Simulation summary

Calculations on 1-hexene adsorbed on amorphous Al₂O₃ surface with an OH density of 7.2 nm⁻² (1.11 nm² slab cell, gas phase at 10 Pa) with transition-state theory on HSE06-D3(BJ)//r2SCAN+rVV10 (remark: not checked against measurements; one patch of a glass that a learned potential made; the slab has a lower form) yield a log10 of the equilibrium fractional coverage by the intact molecule, ignoring reactions (250 °C) of -5.3.

With transition-state theory on optB88-vdW//r2SCAN+rVV10, we obtain for (dimethylamino)trimethylsilane adsorbed on clean Ru(0001) surface (1.01 nm² slab cell, gas phase at 10 Pa) (remark: not checked against measurements) a log10 of the equilibrium fractional coverage by the intact molecule, ignoring reactions (250 °C) of -3.6.

Calculations on MoO2Br2 adsorbed on a full inhibitor layer of butanethiol (bound by BuSH → C4H9S* + ½ H2; 5.6 per nm²) on bare TiN(100) (1.78 nm² cell, gas at 10 Pa) with transition-state theory on optB88-vdW//r2SCAN+rVV10 (remark: not checked against measurements; the reference layer relaxed to a lower form; with estimated vibrations) yield a log10 of the equilibrium fractional coverage by the intact molecule, ignoring reactions (400 °C) of -10.4.

With transition-state theory on r2SCAN+rVV10, we obtain for benzaldehyde adsorbed on amorphous HfO₂ surface with an OH density of 6.7 nm⁻² (1.19 nm² slab cell, gas phase at 10 Pa) (remark: not checked against measurements; one patch of a glass that a learned potential made) a log10 of the equilibrium fractional coverage by the intact molecule, ignoring reactions (250 °C) of -1.4.

With transition-state theory on HSE06-D3(BJ)//r2SCAN+rVV10, we obtain for MoO2Cl2 adsorbed on a full inhibitor layer of 1,2,4-triazole (bound by triazole + NH2* → C2H2N3* + NH3; 3.4 per nm²) on amorphous Si₃N₄, surface groups: 4.3 NH₂/nm² + 4.3 NH/nm² (1.16 nm² slab cell, gas phase at 10 Pa) (remark: not checked against measurements; one patch of a glass that a learned potential made; the slab has a lower form; with estimated vibrations) a log10 of the equilibrium fractional coverage by the intact molecule, ignoring reactions (400 °C) of -3.7.

Calculations on bis(ethylcyclopentadienyl)ruthenium adsorbed on a full inhibitor layer of tris(dimethylamino)(methyl)silane (bound by SiMe(NMe2)3 + H* → SiC5H15N2* + C2H7N; 1.4 per nm²), less one molecule per cell, on amorphous SiO₂ surface with an OH density of 4.1 nm⁻² (1.45 nm² slab cell, gas phase at 10 Pa) with transition-state theory on optB88-vdW//r2SCAN+rVV10 (remark: not checked against measurements; one patch of a glass that a learned potential made; the slab has a lower form; with estimated vibrations) yield a log10 of the equilibrium fractional coverage by the intact molecule, ignoring reactions (250 °C) of -1.2.

With transition-state theory on optB88-vdW//r2SCAN+rVV10, we obtain for butyl(dimethylamino)dimethylsilane adsorbed on clean W(110) surface (1.13 nm² slab cell, gas phase at 10 Pa) (remark: not checked against measurements; crowded by its periodic images) a log10 of the equilibrium fractional coverage by the intact molecule, ignoring reactions (250 °C) of -1.9.

With transition-state theory on optB88-vdW//r2SCAN+rVV10, we obtain for tetrakis(dimethylamido)hafnium adsorbed on a full inhibitor layer of acetylacetone (enol) (bound by Hacac → C5H7O2* + ½ H2; 3.3 per nm²) on clean Mo(110) surface (1.54 nm² slab cell, gas phase at 10 Pa) (remark: not checked against measurements; with estimated vibrations) a log10 of the equilibrium fractional coverage by the intact molecule, ignoring reactions (250 °C) of -7.1.

Calculations on tetrakis(dimethylamido)hafnium adsorbed on a full inhibitor layer of aniline (bound by aniline + OH* → C6H6N* + H2O; 3.9 per nm²) on amorphous Ta2O5 with 4.7 OH per nm² (1.27 nm² cell, gas at 10 Pa) with transition-state theory on ωB97M-V//r2SCAN+rVV10 (remark: not checked against measurements; one patch of a glass that a learned potential made; the slab has a lower form; with estimated vibrations) yield a log10 of the equilibrium fractional coverage by the intact molecule, ignoring reactions (250 °C) of -7.7.

With transition-state theory on optB88-vdW//r2SCAN+rVV10, we obtain for Mo(CO)6 adsorbed on wz-CoO(0001) with 5.7 bridging OH nm⁻², as a model of the native oxide on cobalt (1.40 nm² slab cell, gas phase at 10 Pa) (remark: not checked against measurements; this method nearly closes the oxide's gap) a log10 of the equilibrium fractional coverage by the intact molecule, ignoring reactions (250 °C) of -7.7.

With transition-state theory on optB88-vdW//r2SCAN+rVV10, we obtain for tricarbonyl(trimethylenemethane)ruthenium adsorbed on adsorbate-free (010) face of NiSi (Miller indices referred to the Pnma cell with b shortest) (1.13 nm² slab cell, gas phase at 10 Pa) (remark: not checked against measurements; a lower, reacted state exists; the adsorbed molecule has a nearly broken bond; the slab has a lower form) a log10 of the equilibrium fractional coverage by the intact molecule, ignoring reactions (250 °C) of -0.6.

With transition-state theory on ωB97M-V//r2SCAN+rVV10, we obtain for MoO2Cl2 adsorbed on a full inhibitor layer of acetylacetone (enol) (bound by Hacac + OH* → C5H7O2* + H2O; 2.0 per nm²), less one molecule per cell, on amorphous TiO₂ surface with an OH density of 4.1 nm⁻² (1.46 nm² slab cell, gas phase at 10 Pa) (remark: not checked against measurements; a better pose may have been missed; one patch of a glass that a learned potential made; with estimated vibrations) a log10 of the equilibrium fractional coverage by the intact molecule, ignoring reactions (400 °C) of -5.0.

Calculations on MoF6 adsorbed on bare Pt(111) (1.07 nm² cell, gas at 10 Pa) with transition-state theory on rev-vdW-DF2//r2SCAN+rVV10 (remark: this method missed its lab check on desorption; a structure isn't fully relaxed; its electronic state is in doubt) yield a log10 of the equilibrium fractional coverage by the intact molecule, ignoring reactions (250 °C) of -8.1.

With transition-state theory on r2SCAN+rVV10, we obtain for aniline adsorbed on bare Cu(110) (1.08 nm² cell, gas at 10 Pa) a log10 of the equilibrium fractional coverage by the intact molecule, ignoring reactions (250 °C) of 0.0.